{"formula": "Fe4Co3PdB4", "sg": "Amm2", "xc": "PET-OMat-S (machine-learned potential)", "average volume per atom [Å³ per atom]": 9.3}
{"formula": "C2Cl4N3P", "sg": "Cmcm", "case": "+1% biaxial strain in the (001) plane", "xc": "rVV10", "remark": "doubtful", "m_e* [mₑ]": 3.81}
{"formula": "LuNi5", "sg": "#191", "case": "+2% uniaxial strain along [0001]", "xc": "hybrid DFT (HSE06)", "remark": "doubtful: the run may have ended in a false, metastable or unconverged electronic or spin state", "net spin moment [μB per atom]": 0.37}
{"formula": "ordered TaAs0.5P0.5", "sg": "#44", "case": "Imm2 order with 17% unlike pairs", "xc": "PET-OMat-S (machine-learned potential)", "heat of formation [eV per atom]": -0.71}
{"formula": "ordered RbZn1.5Cd2.5PAs2", "sg": "#42", "xc": "DFT (r2SCAN)", "hole effective mass m_h* harmonically averaged over directions [mₑ]": 0.277}
{"formula": "CoAg", "sg": "#166", "case": "spins ferromagnetic", "xc": "rSCAN", "density of states within about 0.4 eV of the Fermi energy [states/eV per atom]": 0.623, "spin polarization P close to the Fermi level [%]": -59.93, "maximum local spin moment [Bohr magnetons]": 1.977}
{"formula": "Na2SiMoN4", "sg": "I-4", "case": "+3% biaxial strain in the (001) plane", "xc": "DFT (PBEsol)", "average volume per atom [Å³ per atom]": 13.9}
{"formula": "TiRh7", "sg": "#225", "case": "+2% biaxial strain in the (110) plane", "xc": "DFT (r2SCAN)", "average volume per atom [Å³ per atom]": 14.2}
{"formula": "HfPd5Al4", "sg": "#123", "xc": "vdW-DF3-opt2", "heat of formation [eV per atom]": -0.82}
{"formula": "ZrNbMn2", "sg": "#123", "xc": "DFT (PBEsol)", "density of states within about 0.2 eV of the Fermi energy [states/eV per atom]": 0.821, "spin polarization P close to the Fermi level [%]": -19.03, "maximum local spin moment [Bohr magnetons]": 0.284}
{"formula": "VRh7", "sg": "P-6m2", "case": "on the lattice of VCo7", "xc": "DFT (PBEsol)", "bulk elastic modulus [GPa]": 840}
{"formula": "Sc3InTe6", "sg": "#160", "xc": "HSE06+D3(BJ)", "computed bandgap energy [eV]": 0.66}